According to transition-state theory on r2SCAN+rVV10, Co₁ on 1.5% biaxially strained (tensile) graphene (remark: this method missed its lab check on barriers; functionals disagree on its spin) has a rate per path of hopping in the easiest direction (25 °C) of 7.4e+10 s⁻¹ and a rate per path of hopping in the easiest direction (100 °C) of 1.7e+11 s⁻¹.
At the r2SCAN meta-GGA level, V_As near the interface of Al2O3 with cation-terminated In0.5Ga0.5As(001) (4.9 Å into the In0.5Ga0.5As from interface 1, the upper cation-terminated (001) face of In0.5Ga0.5As against Al2O3) (remark: one site in one model; one charge is only metastable; includes a wider rearrangement of the stack; the same calculation in HSE06 missed its lab check) shows a transition level above valence band of In0.5Ga0.5As (+3/+1) of -0.48 eV, a transition level above valence band of In0.5Ga0.5As (+2/+1) of -0.72 eV, a transition level above valence band of In0.5Ga0.5As (+1/0) of 0.55 eV, a transition level above valence band of In0.5Ga0.5As (+1/-1) of 0.50 eV, a transition level above valence band of In0.5Ga0.5As (0/-1) of 0.46 eV and a transition level above valence band of In0.5Ga0.5As (-1/-2) of 0.88 eV.
According to a mean-field microkinetic model on rev-vdW-DF2 (worse than guessing on published processes), thermal ALD of CuAl2 on Al-terminated θ-CuAl2(001) from [Cu(Me-amd)]2, then Al(CH3)2Cl, then H2 (doses: 10 Pa for 2 s then 100 Pa for 10 s then 100 Pa for 10 s, with 5 s purges, Me-amd: N,N'-dimethylacetamidinate) (remark: this model missed its lab check; growth from the precursor alone may be false; the precursor already loosens a ligand as it lands; the model has no sink for the precursor's carbon, so any that stays limits growth; saturation is unsure, as dense layers rebuild the surface; no growth of CuAl2, with solid AlN favoured; that may be false, as this functional puts deposition too far uphill) has a net Al growth per cycle (100 °C) of 0.00 atoms/nm² and a net Cu growth per cycle (100 °C) of 0.00 atoms/nm².
At the r2SCAN meta-GGA level, migration of the Sb interstitial in cubic BAs (F-43m, #216) (path: the lowest for long-range travel, charge +1) (remark: not checked against measurements) shows a migration barrier of 3.24 eV, a migration volume (positive if pressure raises the barrier) of -2.9 Å³, a slope of the migration barrier with tensile biaxial strain in the (001) plane (minimum over orientations) of -32 meV/%, a slope of the migration barrier with tensile biaxial strain in the (001) plane (maximum over orientations) of 134 meV/%, a slope of the migration barrier with tensile strain under uniaxial stress along [110] (minimum over orientations) of -108 meV/% and a slope of the migration barrier with tensile strain under uniaxial stress along [110] (maximum over orientations) of 131 meV/%.